First-principles data

formula	space group	theory	cell volume per atom [A^3/atom]
hexagonal InPtHo	#189	r²SCAN	21